Computed values

[Boltzmann equation in PET-MAD, on a structure that the potential relaxed and DFT didn't, with Al's mass set to 102.9] LaAlSe3 (space group Pnma), temperature: 300, grain: 10, mass of: Al, mass: 102.9: mean lattice thermal conductivity in grains of 10 nm at 300 K by the Boltzmann equation in a learned potential, with one element's mass changed = 0.81 W/(m K)